Computed values

| formula | system | functional | remark | result |
|---|---|---|---|---|
| the reaction MoH(EtCp)* → MoH* + (EtCp)* on Mo(110) | - | harmonic transition-state theory on RPBE//rev-vdW-DF2 | an adsorbate's ring lies on the surface, and has nearly left its metal; the saddle has no imaginary mode on a rigid slab | decadic logarithm of the forward rate coefficient in s⁻¹ at 200 °C 9.9; decadic logarithm of the forward rate coefficient in s⁻¹ at 300 °C 10.5; decadic logarithm of the forward rate coefficient in s⁻¹ at 400 °C 10.8 |
| SiI3N(C(CH3)(NCH3))(CH3)* → SiI2N(C(CH3)(NCH3))(CH3)* + I* over NiSi(010), Ni/Si termination, axes b < a < c | - | harmonic transition-state theory on rev-vdW-DF2 | this method missed its lab check on barriers; a lower, chelated state may have been missed | decadic logarithm of the forward rate coefficient in s⁻¹ at 200 °C 11.0; decadic logarithm of the forward rate coefficient in s⁻¹ at 300 °C 11.4; decadic logarithm of the forward rate coefficient in s⁻¹ at 400 °C 11.7 |
| the reaction H2* + Cl* → HCl* + H* on Al-terminated RuAl(100) precovered with 5.6 Cl per nm² | 1.07 nm² cell | harmonic transition-state theory on RPBE//rev-vdW-DF2 | the search may have missed a lower arrangement of the layer | log10 of the forward rate constant in s⁻¹ at 200 °C, per site at unit coverages 0.9; log10 of the forward rate constant in s⁻¹ at 300 °C, per site at unit coverages 2.9; log10 of the forward rate constant in s⁻¹ at 400 °C, per site at unit coverages 4.3 |
| the reaction Si3H8* → SiH3SiH2* + SiH3* on Si-terminated tetragonal MoSi2(112) precovered with 4.0 N(CH3)2 per nm² | 1.24 nm² cell | harmonic transition-state theory on rev-vdW-DF2 | this method missed its lab check on clean surfaces' barriers; only an estimate, as no saddle converged | decadic logarithm of the forward rate coefficient in s⁻¹ at 200 °C -6.0; decadic logarithm of the forward rate coefficient in s⁻¹ at 300 °C -3.0; decadic logarithm of the forward rate coefficient in s⁻¹ at 400 °C -0.9; log10 γ (reaction probability per gas-phase collision with the surface, no blocking by the layer, 300 °C) -16.3 |
| the reaction Cu(dmap)2* → Cu(CH3N(CH3)CH2CH(CH2)O)(dmap)* + H* on Al-terminated θ-CuAl2(001) precovered with 2.7 C2H5 per nm² | 1.83 nm² cell, dmap: 1-dimethylamino-2-propoxide | harmonic transition-state theory on RPBE//rev-vdW-DF2 | the surface itself rearranges; an adsorbed state may be short-lived; may be too fast, as any rise to the separated fragments isn't counted | decadic logarithm of the forward rate coefficient in s⁻¹ at 200 °C -2.2; decadic logarithm of the forward rate coefficient in s⁻¹ at 300 °C 0.5; decadic logarithm of the forward rate coefficient in s⁻¹ at 400 °C 2.4 |
| reaction Ir(MeCp)* → Ir(cyclo[C(CH2)CHCHCHCH])* + H* on Ir(100) | - | harmonic transition-state theory on RPBE//rev-vdW-DF2 | the barrier may be too low, as DFT didn't follow the whole path | decadic logarithm of the forward rate coefficient in s⁻¹ at 200 °C -0.9; decadic logarithm of the forward rate coefficient in s⁻¹ at 300 °C 1.2; decadic logarithm of the forward rate coefficient in s⁻¹ at 400 °C 2.7 |
| detachment of CH2CHCH2 from surface-bound Co(CH2CHCH2), with both CH2CHCH2 and Co staying adsorbed, on Co/Si-terminated CoSi2(110) | - | harmonic transition-state theory on r2SCAN+rVV10//rev-vdW-DF2 | the same calculation in rev-vdW-DF2 missed its lab check on barriers | decadic logarithm of the forward rate coefficient in s⁻¹ at 200 °C 7.8; decadic logarithm of the forward rate coefficient in s⁻¹ at 300 °C 8.7; decadic logarithm of the forward rate coefficient in s⁻¹ at 400 °C 9.3; log10 of the site-normalized backward rate constant in s⁻¹ at unit coverages, 300 °C 4.1 |
| reaction Hf(cyclo[CCHCHCHCH])(NH)Cl* → Hf(NH)Cl* + cyclo[CCHCHCHCH]* on Hf/N-terminated HfN(100) | - | harmonic transition-state theory on RPBE//rev-vdW-DF2 | the saddle has no imaginary mode on a rigid slab; a much lower path may exist; DFT didn't follow the whole path | decadic logarithm of the forward rate coefficient in s⁻¹ at 200 °C -12.0; decadic logarithm of the forward rate coefficient in s⁻¹ at 300 °C -7.6; decadic logarithm of the forward rate coefficient in s⁻¹ at 400 °C -4.4; log10 of the site-normalized backward rate constant in s⁻¹ at unit coverages, 300 °C 2.7 |
| the reaction cyclo[CCHCHCHCHCH]* → cyclo[CCCHCHCHCH]* + H* on Rh(100) | - | harmonic transition-state theory on RPBE//rev-vdW-DF2 | - | decadic logarithm of the forward rate coefficient in s⁻¹ at 200 °C 10.3; decadic logarithm of the forward rate coefficient in s⁻¹ at 300 °C 10.8; decadic logarithm of the forward rate coefficient in s⁻¹ at 400 °C 11.2; log10 of the site-normalized backward rate constant in s⁻¹ at unit coverages, 300 °C 7.9 |
| the reaction Al(CH3)3* → Al(CH3)2* + CH3* on Ru(10-15) precovered with 7.4 CH3 per nm² | 1.35 nm² cell | harmonic transition-state theory on rev-vdW-DF2 | this method missed its lab check on clean surfaces' barriers; a bond is so stretched that an adsorbate may be little more than its pieces; the layer rearranges into a higher form than its reference, and a lower one may exist; an adsorbed state may be short-lived; may be too fast, as any rise to the separated fragments isn't counted | decadic logarithm of the forward rate coefficient in s⁻¹ at 200 °C 10.4; decadic logarithm of the forward rate coefficient in s⁻¹ at 300 °C 10.8; decadic logarithm of the forward rate coefficient in s⁻¹ at 400 °C 11.1 |
| the reaction SiI2N(CH3)2* → N(CH3)2* + SiI2* on Si/Ti-terminated Ti5Si3(0001) | - | harmonic transition-state theory on RPBE//rev-vdW-DF2 | the program warned about an electronic state | decadic logarithm of the forward rate coefficient in s⁻¹ at 200 °C 1.5; decadic logarithm of the forward rate coefficient in s⁻¹ at 300 °C 3.7; decadic logarithm of the forward rate coefficient in s⁻¹ at 400 °C 5.2; log10 of the site-normalized backward rate constant in s⁻¹ at unit coverages, 300 °C 2.6 |
| reaction Zr(CH3CH(CH2)CH3)Cp2Cl* → ZrCp2Cl* + CH3CH(CH2)CH3* on Al-terminated D023-ZrAl3(110) | - | harmonic transition-state theory on optB88-vdW//rev-vdW-DF2 | the same calculation in rev-vdW-DF2 missed its lab check on barriers; the saddle is mainly another motion than the bond's breaking | decadic logarithm of the forward rate coefficient in s⁻¹ at 200 °C 7.1; decadic logarithm of the forward rate coefficient in s⁻¹ at 300 °C 8.0; decadic logarithm of the forward rate coefficient in s⁻¹ at 400 °C 8.6; log10 of the site-normalized backward rate constant in s⁻¹ at unit coverages, 300 °C 0.9 |
| Al(N(CH3)3) dissociation to Al + N(CH3)3 (all species adsorbed on Pt(111)) | - | harmonic transition-state theory on RPBE//rev-vdW-DF2 | - | decadic logarithm of the forward rate coefficient in s⁻¹ at 200 °C -2.2; decadic logarithm of the forward rate coefficient in s⁻¹ at 300 °C 0.5; decadic logarithm of the forward rate coefficient in s⁻¹ at 400 °C 2.4; log10 of the site-normalized backward rate constant in s⁻¹ at unit coverages, 300 °C 11.5 |
| AlH(CH2CHCH2)* → Al(CH2CHCH2)* + H* on the Al-terminated NiAl(100) surface | - | harmonic transition-state theory on r2SCAN+rVV10//rev-vdW-DF2 | the same calculation in rev-vdW-DF2 missed its lab check on barriers | decadic logarithm of the forward rate coefficient in s⁻¹ at 200 °C 9.1; decadic logarithm of the forward rate coefficient in s⁻¹ at 300 °C 9.9; decadic logarithm of the forward rate coefficient in s⁻¹ at 400 °C 10.5; log10 of the site-normalized backward rate constant in s⁻¹ at unit coverages, 300 °C 7.7 |
| reaction HF* → F* + H* on Al/Cu-terminated η2-CuAl(001) (axes b < c < a) | - | harmonic transition-state theory on rev-vdW-DF2 | this method missed its lab check on barriers | decadic logarithm of the forward rate coefficient in s⁻¹ at 200 °C 13.0; decadic logarithm of the forward rate coefficient in s⁻¹ at 300 °C 13.1; decadic logarithm of the forward rate coefficient in s⁻¹ at 400 °C 13.1; log10 of the site-normalized backward rate constant in s⁻¹ at unit coverages, 300 °C -2.2; common logarithm of the reaction probability per molecule striking the surface from the gas at 300 °C 0.0 |
| reaction Hf(N(CH3)2)3(Cp)* → Hf(cyclo[CCHCHCHCH])(N(CH3)2)3* + H* on Si-terminated HfSi(210) (axes b < c < a) | - | harmonic transition-state theory on rev-vdW-DF2 | this method missed its lab check on barriers | decadic logarithm of the forward rate coefficient in s⁻¹ at 200 °C 6.7; decadic logarithm of the forward rate coefficient in s⁻¹ at 300 °C 7.8; decadic logarithm of the forward rate coefficient in s⁻¹ at 400 °C 8.5; common logarithm of the reaction probability per molecule striking the surface from the gas at 300 °C -0.1 |